Computed values

ordered W0.5Mo0.5N (#25), neutral vacancy on the molybdenum sublattice (V(Mo)) (site 1 of 2), 32-atom supercell
functional: PBEsol
D(E) averaged from about 0.4 eV below to about 0.4 eV above EF: 0.454 states/eV per atom

TaW3GeSi7 (Cm), neutral Si vacancy (site 6 of 7), 36-atom cell
functional: PBE
D(E) averaged from about 0.4 eV below to about 0.4 eV above EF: 0.314 states/eV per atom